Calculated properties

Within HSE06 hybrid DFT, the (100) surface of Y4InSe3 (space group I4/mmm) (5.8 Å film) is found to have a work function of 3.3 eV.